Computed values

r2SCAN meta-GGA run on polar orthorhombic HfO2 in Pca21, La_Hf center, net spin 2 μB at charge +1 and 1 μB at charge 0, in a metastable form at charge 0 (remark: the same atoms are lower as another defect) finished: mass-weighted displacement ΔQ between the charge states (+1/0) = 2.67 amu^½ Å, largest displacement of an atom between the charge states (+1/0) = 0.18 Å